First-principles data

CsCdTlCl₆ (space group P312, trigonal), +1.5% (0001) biaxial strain, out-of-plane dimension fixed by PBEsol => calculated band-gap energy 2.41 eV
CaLaAsSe (space group R3m) by PBEsol (remark: doubtful) => low-frequency dielectric constant 21.2
CsYS₂ (space group R3̄m, rhombohedral) by vdW-DF2 => average volume per atom 30.9 Å³ per atom
GeSn8C (space group R3m) by LDA (remark: doubtful: it includes the strain energy of another functional's geometry) => enthalpy of formation 0.44 eV atom⁻¹
Cu₃Ni (space group I4/mmm, tetragonal) by PBEsol => ρph(300 K) in the ab plane 2.467 μΩ·cm, phonon-limited resistivity along the c axis at room temperature 2.020 μΩ·cm, total EPC strength λ 0.081, average distance an electron travels between collisions at room temperature 36.74 nm; vs experiment: Cu0.75Ni0.25 (alloy, Fm-3m): resistivity = 30.6 μΩ cm (polycrystal, 293 K, annealed, nominal composition)
Ti2Sn3S10 (space group P-3m1) by r²SCAN+D3(BJ) => hole conductivity effective mass (directional harmonic mean) 1.156 m₀
Al₃NPAs (space group Imm2, orthorhombic) by PBEsol => VRH shear modulus G 50.52 GPa, Hill-averaged Young's modulus 130.0 GPa, Poisson's ratio νH in the Hill approximation 0.287, calculated Vickers hardness (empirical relation) 7.628 GPa, polycrystalline longitudinal sound velocity 7.194 km/s
In4AlGaP4Sb2 (space group P1) by r²SCAN (remark: doubtful) => hole conductivity effective mass (directional harmonic mean) 0.147 m₀